Computed values

Ni$_{2}$Si (#62) (exactly stoichiometric) was studied in r²SCAN + transition-state theory with r²SCAN vibrations (remark: this method missed its lab check on diffusion in compounds; a lower path may exist), where its Arrhenius activation energy at 300 °C of the net-transport (not tracer) diffusivity of Ni (along c) equals 2.00 eV, its log10 of the net-transport (not tracer) diffusivity of Ni in cm²/s at 100 °C (along c) equals -28.8, its log10 of the net-transport (not tracer) diffusivity of Ni in cm²/s at 300 °C (along c) equals -19.4, its log10 of the net-transport (not tracer) diffusivity of Ni in cm²/s at 400 °C (along c) equals -16.8, its prefactor of the net-transport (not tracer) diffusivity of Ni (along c) equals 0.01 cm²/s and its activation volume of the net-transport (not tracer) diffusivity of Ni (along c) equals 0.70 atomic volumes.